According to r2SCAN with HSE06 band edges + a polaron self-interaction correction, the K_Ca defect in fluorite CaF2 (remark: such peaks were too low in GaN; this method missed its lab check on levels) has an emission peak if radiative (electron capture at charge 0) of 4.21 eV.